First-principles data

crystal & symmetry & case & method & remark & result \\
\hline
Ca$_3$Cu$_2$Zn$_3$ & No. 63 & - & r2SCAN & - & shear modulus 15 GPa; Young's modulus 41 GPa \\
Cr$_4$V$_3$ & No. 160 & - & PBEsol & - & shear modulus 86 GPa; Young's modulus 230 GPa \\
AuCa$_{35}$N$_{12}$Te$_{18}$ & No. 1 & (01$\bar{1}$) facet & r2SCAN+rVV10 & may be polar & surface energy 0.85 J/m2 \\
SrPdCu & Imma & (101) surface & r2SCAN & - & surface energy 0.74 J/m2 \\